Compound & Space group & System & Functional & Remark & Result & lab value \\
\hline
(010) TiNbAl$_6$ surface & C2/m & 5.8 Å film & DFT (r2SCAN) & doubtful: it includes the strain energy of another functional's geometry & surface energy 2.06 J/m2 & - \\
(110) chalcopyrite copper aluminium diselenide surface & I-42d & 10.0 Å film & r2SCAN+D3(BJ)-ATM & - & surface energy 0.60 J/m2 & - \\
ordered Si$_{1.5}$Ge$_{0.5}$C & I-4m2 & substitutional phosphorus impurity at the germanium site, 1 in 5 & MACE-MPA-0 (machine-learned potential) & doubtful: it relaxed to a cell whose proportions differ from the given one's by over 8% & energy of substitution -0.47 eV & - \\
Sb$_2$SeTe$_2$ & R3m & - & PBE+D3(BJ) & - & lattice constant a 4.188 Å; length of lattice vector c 28.99 Å; mass density 6.535 g/cm^3; ⟨d$_{NN}$⟩ 2.948 Å; average layer-to-layer distance 9.664 Å & - \\
(100) InSn surface & C2/m & 10.8 Å film & DFT (PBEsol) & - & surface energy 0.42 J/m2 & - \\
(100) stannic oxide surface & I4/m & 10.7 Å film & DFT (PBEsol) & - & calculated minimum direct energy gap 1.266 eV & bulk SnO2 (P42/mnm): band gap = 3.6 eV (bulk) \\
Sc2InY3Al6N12 & P31m & - & PBE0 & doubtful: it includes the strain energy of another functional's geometry & ΔE$_{mix}$ vs. P3m1 InYAl$_2$N$_4$ and P3m1 ScYAl$_2$N$_4$ 0.596 meV per atom & - \\
SnGeSeTe & Pmc2$_1$ & - & rev-vdW-DF2 & - & harmonic mean of the directional hole effective masses 0.304 m_0 & - \\
ordered AlP$_{0.5}$Sb$_{0.5}$ & Pmm2 & - & DFT (PBEsol) & - & formation energy from the elements -0.29 eV/atom & - \\
(100) KLiZnS$_2$ surface & I-4m2 & 7.8 Å film & DFT (PBEsol) & - & calculated bandgap 2.64 eV & - \\
(10-10) SnPb$_2$SeTe$_2$ surface & P-3m1 & 15.4 Å film & DFT-LDA & - & CBM depth below vacuum 4.21 eV & - \\
PtSnMoSe$_6$ & R3 & nanosheet, 1 layer & HSEsol & - & calculated bandgap 0.74 eV & - \\
rhombohedral bismuth & R-3m & - & DFT-LDA & doubtful & electronic density of states near the Fermi level (within about 0.2 eV) 0.074 states/eV per atom & - \\
Sr2PbMgNb2O9 & P-3m1 & - & PW91 & doubtful: it includes the strain energy of another functional's geometry & formation energy from the elements -2.68 eV/atom & - \\
(001) B11 ZrAg surface & - & 6.5 Å film & DFT (r2SCAN) & doubtful: it includes the strain energy of another functional's geometry & surface energy 2.60 J/m2 & - \\
Pb6SSe2Te3 & C2/m & (010) surface, 19.9 Å film & DFT (PBEsol) & - & ionization potential 4.65 eV & - \\